Computed values

At the r2SCAN+rVV10 level, K2NaAu [Cmcm] shows a calculated band gap of 0.00 eV.
At the hybrid DFT (HSE06) level, SrPdO3 [Cmcm] shows a calculated band gap of 2.11 eV.
According to hybrid DFT (HSE06), TlAgCd2S4 [Pmn2_1] has a calculated band gap of 1.26 eV.
According to hybrid DFT (HSE06), Bi12IrTa2ReO28 [P1] has a calculated band gap of 1.59 eV.